{"formula": "Cu2VBr6", "sg": "C2/c", "xc": "r²SCAN+U+rVV10", "orbital-resolved DOS at EF for Cu 3d (eV⁻¹ per Cu atom)": 0.35, "orbital-resolved DOS at EF for V 3d (eV⁻¹ per V atom)": 0.056, "orbital-resolved DOS at EF for Br 4p (eV⁻¹ per Br atom)": 0.094}
{"formula": "LaRh2PdB", "sg": "P4/mmm", "xc": "r2SCAN", "absolute value of eQV_zz/h at the boron nucleus [MHz]": 0.356, "highest nuclear quadrupole resonance frequency of boron [MHz]": 0.178}